{"formula": "vacant four-coordinate lattice site next to Sn in HfO2 at a chemical potential offset Δμ(O) = −1 eV", "xc": "r2SCAN (Freysoldt)", "depth of the first electron [eV]": 2.25, "optical depth of the first electron [eV]": 3.83, "correlation energy U [eV]": -0.518}